First-principles data

When the (001) surface of ScGe3 (space group Cmcm) (3.8 Å film) is calculated with hybrid DFT (HSE06), the theoretical bandgap is 0.00 eV.

We ran MACE-MPA-0 (machine-learned potential) on Lu replacing La in delafossite LaCuO2 (space group R-3m) (1 in 8) and found that its substitution energy is -0.01 eV.

When Al8C2S3O5 (space group P1) is calculated with hybrid DFT (HSE06), the ρ is 2.652 g/cm3, the average nearest-neighbor distance is 1.903 Å, the length of lattice vector a is 5.321 Å, the b lattice parameter is 5.571 Å, the lattice parameter c is 9.537 Å and the average distance between O and its 3 nearest neighbours is 1.843 Å.

We ran PET-OMat-S (machine-learned potential) on Na2ZnPH (100) (space group P21/m) (6.0 Å film) and found that its surface energy γ is 0.23 J m-2.

When Fe6Ga (0001) (space group R-3m) (5.7 Å film) is calculated with hybrid DFT (HSE06), the theoretical bandgap is 0.00 eV.

We ran DFT (r2SCAN) on As replacing O in LaYO3 (space group P-6m2) (1 in 18) and found that its substitution energy is 7.05 eV.

When Te replacing S (next to 2 Sn and 1 Ta) in TaSn3S4Se4 (space group P2/m) (1 in 8) is calculated with optB88-vdW, the electronic DOS in a window of about ±0.4 eV centered on the Fermi energy is 0.213 states/eV per atom.

When a sheet of ZrTi2Sn2Se10 (space group C2/m) (2 layers) is calculated with DFT-LDA (remark: doubtful: the gap is so narrow that the bands may be crossed or inverted), the theoretical bandgap is 0.07 eV.

When In replacing Zn (12-fold site) in AgCu4Zn8 (space group C2/m) (1 in 16) is calculated with DFT (PBEsol) (remark: doubtful), the substitution energy is 0.49 eV.

We ran r2SCAN+D3(BJ)-ATM on K2Ti2O5 (010) (space group C2/m) (7.5 Å film) (remark: doubtful: it includes the strain energy of another functional's geometry) and found that its surface energy γ is 0.72 J m-2.

We ran DFT-LDA on Ag replacing Si in pyrite-type SiN2 (1 in 16) and found that its net magnetic moment of the simulation cell (spin only) is 1 μB and its highest spin magnetic moment among all atomic sites is 0.241 μB.

We ran DFT (r2SCAN) on Pt4Pd3Sb (100) (space group I4/mmm) (6.0 Å film) and found that its average nearest-neighbor distance is 2.714 Å, its slab thickness d between the centres of the outermost atoms is 4.322 Å and its minimum nearest-neighbour distance is 2.695 Å.

We ran sX-LDA on Ba2AuO2I (11-20) (space group R-3m) (8.7 Å film) and found that its theoretical bandgap is 3.30 eV.

When the (100) surface of CuIn2AsSe2 (space group I-4m2) (4.2 Å film) is calculated with AM05 (remark: doubtful: it includes the strain energy of another functional's geometry), the surface energy γ is 0.35 J m-2.

When ordered Cs0.5Rb0.5KPtTe2 (space group C2) is calculated with DFT (PBEsol) (remark: doubtful), the me* is 0.44 mₑ.

When a neutral O vacancy in Ba2WAlO6 (space group I4/mmm) (30-atom cell, from the pure elements) is calculated with DFT (r2SCAN), the E_form is 6.46 eV.

When SnHgSe2 (space group R3m) is calculated with r2SCAN+D3(BJ), the cell volume per atom is 30.1 Å^3/atom.

When Mo3GeSi5 (010) (space group Imm2) (14.4 Å film) is calculated with DFT (PBEsol), the surface energy γ is 3.02 J m-2.

When Rb2PdF3Br (110) (space group Amm2) (5.4 Å film) is calculated with hybrid DFT (HSE06) (remark: doubtful: the cells may differ in a second way, such as a distortion that only some of them made, so their differences needn't come from the stated change), the surface energy γ is 0.21 J m-2.

When Ca2ZnO3 (100) (space group Immm) (9.7 Å film) is calculated with hybrid DFT (HSE06), the average nearest-neighbor distance is 2.067 Å, the slab thickness d between the centres of the outermost atoms is 8.547 Å and the minimum nearest-neighbour distance is 1.886 Å.

We ran DFT-LDA on a neutral missing Hg atom (site 1 of 2) in HgZn2Te3 (space group Cm) (36-atom cell) (remark: doubtful) and found that its net magnetic moment of the simulation cell (spin only) is 0.153 μB and its highest spin magnetic moment among all atomic sites is 0.021 μB.

When MgNi3 (space group P63/mmc) is calculated with SOGGA, the electronic DOS in a window of about ±0.2 eV centered on the Fermi energy is 0.991 states/eV per atom, the DOS spin polarization near EF is -55.51 % and the highest spin magnetic moment among all atomic sites is 0.397 μB.

When the (10-10) surface of Mg6Ir2Rh (space group P-3m1) (7.8 Å film) is calculated with DFT (PBEsol), the electronic DOS in a window of about ±0.2 eV centered on the Fermi energy is 0.419 states/eV per atom.

When Ca2PdIn (110) (space group P4/mmm) (9.9 Å film) is calculated with PET-OMat-S (machine-learned potential), the surface energy γ is 0.61 J m-2.